Calculated properties

| Compound | Symmetry | Functional | Result |
|---|---|---|---|
| Sc₆AsP₂S₃ | C2/m | r2SCAN meta-GGA | plasma frequency 4.44 eV; rms Fermi velocity 6.18 ×10⁵ m/s; resistivity times mean free path 16.2 ×10⁻¹⁶ Ω m²; lowest plasma frequency 3.99 eV; highest plasma frequency 4.78 eV; resistivity times mean free path along best axis 14.3 ×10⁻¹⁶ Ω m² |
| Ba-Sr-Pt compound BaSr₂Pt | Cc | r2SCAN meta-GGA | bulk modulus 18 GPa |
| sodium palladium indium oxide (NaPd₆InO₈) | Pm-3 | r2SCAN meta-GGA | field gradient Vzz (Na) 0.00 ×10²¹ V/m²; field gradient Vzz (In) 0.00 ×10²¹ V/m²; field gradient Vzz (O) -8.43 ×10²¹ V/m²; field gradient's asymmetry (O) 0.00; quadrupole coupling size (O) 5.22 MHz; highest NQR line (O) 1.57 MHz |
| Ti9In2Ga | P4/mmm | r2SCAN meta-GGA | mean Bader basin volume (Ti) 15.1 Å³; mean Bader basin volume (In) 28.2 Å³; mean Bader basin volume (Ga) 24.5 Å³ |
| Cu₂AsBr₅ | P1 | r²SCAN+rVV10 | nearest neighbours (As–Br) 2.36 Å; nearest neighbours (Cu–Br) 2.36 Å |
| CuMgAuO4 | Imma | r2SCAN meta-GGA | energy of formation -1.04 eV/atom |
| lutetium magnesium chromium sulfide (LuMg₂Cr₃S₈) | R-3m | r2SCAN meta-GGA | mean Bader basin volume (Lu) 13.2 Å³; mean Bader basin volume (Mg) 6.5 Å³; mean Bader basin volume (Cr) 10.0 Å³; mean Bader basin volume (S) 27.9 Å³ |
| PdSCl2 | P-1 | r²SCAN+rVV10 | electron mass (at 8° from [1−10]) 0.62 m_e; electron mass (at 7° from c) 2.5 m_e; electron mass (at 28° from [110]) 16 m_e |